First-principles data

crystal	case	method	remark	smallest-magnitude principal value of the ⁴⁷Ti hyperfine tensor [MHz]	intermediate-magnitude principal value of the ⁴⁷Ti hyperfine tensor [MHz]	principal value of A(⁴⁷Ti) with the largest magnitude [MHz]	core correction A_1c to the isotropic ⁴⁷Ti HFCC [MHz]
anatase (TiO₂)	Cu replacing Ti (Cu_Ti), charge -1, spin 1, about D2d symmetry, nucleus: Ti with 6 O at 1.87 to 1.98 Å, 3.74 Å from the atom with the most spin, mean of 4 alike	HSE06 hybrid DFT	hardly checked against measurements for such a metal	-1.20	-1.50	-2.73	0.42